phospham in R3 (wavelength: 532) was studied in crystal optics for second-harmonic generation (r2SCAN+rVV10's bands, shifted to HSE06's gap), where its birefringence (λ = 532 nm) equals 0.052 and its shortest wavelength generated by phase-matched frequency doubling equals 362 nm.